DFT results

| formula | system | method | net Hirshfeld charge on the Ge atom [e] | q_Hirshfeld of each terminal H on the central Ge [e] | stockholder charge on the hexamethyldisilazide ligand [e] | integrated spin density on the Ge atom (Hirshfeld partitioning) | Hirshfeld atomic spin population of each lone hydrogen atom on the central germanium | Hirshfeld spin population on the bis(trimethylsilyl)amido ligand |
|---|---|---|---|---|---|---|---|---|
| gaseous GeH3(hmds)⁺ | doublet, cation of: (bis(trimethylsilyl)amino)germane | ωB97X-D3(BJ) | 0.43 | -0.02 | 0.62 | 0.03 | 0.02 | 0.93 |